First-principles data

According to r2SCAN+rVV10, Tl$_2$Sn$_2$S$_5$ [C2/c] (temperature: 300) has a lattice thermal conductivity along c at 300 K by the Boltzmann equation in r2SCAN of 0.87 W/(m K).

At the r²SCAN level, KVWO$_6$ [Pnma] shows a volume of 14 Å³ per atom.

According to r²SCAN, Ti$_3$MoC$_4$ [I4/mmm] has a formation energy of -0.8 eV per atom.

At the HSE06 with spin-orbit coupling level, CsKSb [R$\bar{3}$m] shows a band gap by HSE06 with spin-orbit coupling of 0.74 eV and an inversion energy by HSE06 (negative if inverted) of 0.78 eV.

According to a switching path (energies and Berry phases in r2SCAN), KSr2BiTi4O12 [Pmm2] has an ideal switching field of 10.5 MV/cm.

According to r2SCAN+U, Sr$_2$WO$_5$ [P2$_1$2$_1$2$_1$] has a formation energy of -2.9 eV per atom.

According to GGA-PBEsol, Rh$_3$Sn$_2$Bi [P$\bar{6}$2m] has a phonon-limited resistivity at 300 K along the best direction, with spin-orbit coupling of 7.78 μΩ cm, a ratio of the highest to the lowest resistivity by direction, with spin-orbit coupling of 7.88, a phonon-limited resistivity at 77 K by Ziman's formula, with spin-orbit coupling of 3.42 μΩ cm, a rise of the phonon-limited resistivity with temperature at 300 K, with spin-orbit coupling of 0.352 % per K, a Drude lifetime of the electrons at 300 K, with spin-orbit coupling of 19.0 fs and a plasma energy in PBEsol, with spin-orbit coupling of 3.72 eV.

At the HSE level, Ca$_3$Sb$_2$ [P$\bar{3}$m1] shows a formation energy of -1.1 eV per atom. Experimentally, Ca3Sb2 (P-3m1) has a formation enthalpy of -728 kJ/mol (La2O3 type (D5_2), 298 K).

At the Boltzmann equation in r2SCAN+rVV10 level, Mg$_3$CdSb$_8$ [C222] (temperature: 300) shows a mean lattice thermal conductivity at 300 K by the Boltzmann equation in r2SCAN of 2.12 W/(m K), a lattice thermal conductivity in its worst direction at 300 K by the Boltzmann equation in r2SCAN of 1.59 W/(m K), a ratio of the best direction's lattice thermal conductivity to the worst's at 300 K by the Boltzmann equation in r2SCAN of 1.64, a mean width of the phonons, as a share of their frequency, at 300 K by the Boltzmann equation in r2SCAN of 1.32 % and a share of the lattice thermal conductivity that is tunnelling between modes at 300 K by the Boltzmann equation in r2SCAN of 3.52 %.

At the r²SCAN level, hexagonal V$_2$N shows a density of 6.21 g/cm³, an energy above competing phases of -119 meV/atom, a cohesive energy of 5.80 eV/atom and a states at Fermi level of 0.51 per eV per atom. In experiments on it, the density is 5.99 g/cm³ (specific gravity).

At the r2SCAN+rVV10 level, the (110) surface of CdZn2Se3 [Cmc21] shows a surface energy of 0.5 J/m².

At the r²SCAN level, CoNi$_2$ [Cmcm] shows a magnetic moment of 1.1 μB per atom.